| Compound | Case | Theory | Remark | Si-F distance at the transition state (a bond that the reaction forms) [Å] | O-H distance at the transition state (a bond that the reaction forms) [Å] | Scissile F–H bond length in the transition structure [Å] | Scissile Si–O bond length in the transition structure [Å] | Lower bound for the imaginary wavenumber at the transition state [cm-1] |
|---|---|---|---|---|---|---|---|---|
| amorphous SiO2 with 4.1 F per nm² | etch step (*O)3SiF + HF(g) → (*O)2SiF2 + *OH (HF breaking the Si-O back bond), at the Si that starts bonded to F at 1.56, O at 1.61, O at 1.62 and O at 1.64 Å, whose 1.64 Å bond breaks, 1.45 nm² cell | r2SCAN+rVV10 | one patch of a glass that a learned potential made; one site of one small amorphous model; the surface is metastable, as it has a lower form | 1.87 | 1.15 | 1.20 | 1.81 | 649 |